Computed values

| Compound | Symmetry | Theory | Remark | ΔE<sub>f</sub> [eV per atom] |
|---|---|---|---|---|
| WMoSe<sub>3</sub>Te | P3m1 | rev-vdW-DF2 | - | -0.47 |
| ScInO3 | R-3c | DFT-PBEsol | doubtful: it includes the strain energy of another functional's geometry | -2.51 |
| spinel HgIn<sub>2</sub>S<sub>4</sub> | - | MACE-MPA-0 (machine-learned potential) | - | -0.46 |
| Fe<sub>3</sub>Cu<sub>3</sub>Se<sub>4</sub> | Cm | DFT-PBEsol | - | 0.00 |